Calculated properties

r²SCAN run on Sr₂SnO₂S₂ (C2/m, No. 12) finished: wavenumber of the most intense infrared band = 163 1/cm, band strength A of the most intense IR absorption = 949 km/mol, total IR intensity = 3979 km/mol, maximum polar LO phonon wavenumber = 672 1/cm
r²SCAN run on Bi₆ZrO₈(PO₄)₂ (C2, No. 5) (remark: signs depend on the cell's orientation) finished: ionic contribution to the Pockels coefficient r43 = 3.40 pm/V, ionic contribution to the Pockels coefficient r61 = 2.31 pm/V, ionic contribution to the Pockels coefficient r32 = 1.72 pm/V, ionic contribution to the Pockels coefficient r12 = 0.96 pm/V, ionic contribution to the Pockels coefficient r22 = 0.69 pm/V, ionic contribution to the Pockels coefficient r52 = -0.36 pm/V